Compound; Space group; Method; net magnetic moment μ [μB per atom]
monoclinic Ba3SnP3; P2_1/c; r2SCAN+rVV10; 0.00
Hf3Hg2N2; R-3m; r2SCAN meta-GGA; 0.00
monoclinic La2FeInO6; P2_1/c; HSE06 hybrid DFT; 0.00
tetragonal Na2PtCuAl4Ge2; I4/mmm; DFT (PBEsol); 0.00